When a Hg-on-Al substitution (Hg_{Al}) (site 4 of 5) in monoclinic ordered In0.375Al0.625P (Cm) (1 in every 10 substituted) is calculated with r²SCAN, the calculated width of the largest electronic gap close to E_F is 1.461 eV and the calculated E_LUMO − E_HOMO is 0.000 eV.
When the (010) surface plane of monoclinic barium diselenide (BaSe2) (C2/c) (4.8-Å-thick slab) is calculated with LDA, the VBM depth below vacuum is 5.48 eV.
We ran PET-OMat-S (machine-learned potential) on monoclinic V-Mo-Co compound VMoCo4 (C2/m) and found that its average volume per atom is 11.7 A^3/atom.
When tetragonal NaAgSc2Te3Se (P4/mmm) is calculated with PET-MAD-S 1.6 (machine-learned potential), the Voigt–Reuss–Hill shear modulus is 28.41 GPa, the Young's modulus E in the Hill approximation is 73.96 GPa, the single-crystal elastic constant C11 is 108.1 GPa, the single-crystal elastic constant C12 is 34.17 GPa, the single-crystal elastic constant C13 is 34.27 GPa and the single-crystal elastic constant C33 is 141.5 GPa.
We ran GGA-PBEsol on a rock-salt cadmium monosulfide(001) slab (Fm-3m) (16.2-Å-thick slab) and found that its γ_surf is 0.38 J/m^2.
We ran HSEsol on a rhombohedral ordered Ga0.5Al0.5N(11-20) slab (R3m) (6.3-Å-thick slab) and found that its calculated minimum vertical band gap is 3.360 eV.
We ran SevenNet-0 (machine-learned potential) on the (001) surface plane of tetragonal magnesium silver copper arsenide (Mg2AgCuAs2) (P-4m2) (13.3-Å-thick slab) and found that its γ_surf is 0.35 J/m^2.
We ran GGA-PBEsol on La2ScAlO6 (Cm) and found that its highest zone-center phonon frequency of the computed cell is 639.6 cm^-1, its E_mix (ref. LaScO3 and LaAlO3, both C2/m) is 17.32 meV atom⁻¹, its directionally averaged hole effective mass (harmonic mean) is 2.338 mₑ, its Voigt–Reuss–Hill shear modulus is 49.37 GPa, its Young's modulus E in the Hill approximation is 130.6 GPa and its Poisson's ratio ν_H in the Hill approximation is 0.323.